First-principles data

Crystal & Space group & Functional & Result \\
\hline
defect chalcopyrite CdAl2Se4 & I-4 & r²SCAN+rVV10 & self-trapping energy E$_{ST}$ of a hole 0.22 eV; depth of the hole polaron level 0.88 eV \\
CsSc$_{21}$As$_{18}$Te$_6$ & P$\bar{3}$1m, trigonal & r²SCAN+rVV10 & weighted surface energy of the Wulff shape 0.43 J/m2; Wulff area fraction of the main facet family 60 %; flatness of the equilibrium crystal shape 3.65; elongation ratio of the Wulff shape 1; Wulff shape sphericity Ψ 0.67; E$_{form}$ (5 nm NP) -1.407 eV atom⁻¹ \\